Simulation summary

TPSS gives calcium disulphide (I4/mmm, tetragonal) a reciprocal of the direction-averaged inverse hole effective mass of 0.774 m_e.